First-principles data

1. CdMnAl4Se8 in P-4: r2SCAN+rVV10 volume per atom 25 Å³/atom
2. Zr4NiIr in I422: r²SCAN shear modulus μ 26.0 GPa, modulus of elasticity 73.2 GPa, Poisson's ratio ν 0.41, mass per unit volume 8.86 g/cm³, bulk modulus under hydrostatic loading 131 GPa, universal elastic anisotropy index 1.0
3. Ba6Ge2O in P21/c: r²SCAN elastic stiffness C11 40.8 GPa, elastic stiffness C12 17.7 GPa, elastic stiffness C13 16.8 GPa, elastic stiffness C22 29.8 GPa, elastic stiffness C23 14.6 GPa, elastic stiffness C33 36.3 GPa
4. CaAu4Si2 in Cmmm: r²SCAN ε_1 at 633 nm -4.7, imaginary part of the dielectric function at 633 nm 15
5. Sc3RuPt2 in P-3m1: r²SCAN mean atoms-in-molecules (AIM) basin volume for Sc 10.0 Å3, mean atoms-in-molecules (AIM) basin volume for Ru 22.5 Å3, mean atoms-in-molecules (AIM) basin volume for Pt 25.2 Å3
6. Ti3Ir2Zn in P-3m1: r²SCAN mean atoms-in-molecules (AIM) basin volume for Ti 9.6 Å3, mean atoms-in-molecules (AIM) basin volume for Ir 24.1 Å3, mean atoms-in-molecules (AIM) basin volume for Zn 13.8 Å3
7. ZrSnO4 in Cmmm: r²SCAN E(VB) − E(VB−1) 0.58 eV
8. RhPdZnGa in P4mm: r²SCAN imaginary part of the interband dielectric function at 0.5 eV 27, imaginary part of the interband dielectric function at 0.75 eV 32, imaginary part of the interband dielectric function at 1 eV 23, imaginary part of the interband dielectric function at 1.25 eV 17, imaginary part of the interband dielectric function at 1.5 eV 16, imaginary part of the interband dielectric function at 2 eV 12